Simulation summary

r²SCAN predicts that Hg2STe (R3m, no. 160) has a lattice parameter a of 4.420 Å, a unit-cell parameter c of 43.40 Å, a crystallographic density Dx of 7.610 g cm⁻³ and an average nearest-neighbor distance ⟨dNN⟩ of 2.660 Å.

HSE12 predicts that ZnPt2Si2 (C2/m, no. 12) has a density of states within about 0.2 eV of the Fermi energy of 0.202 states/eV per atom.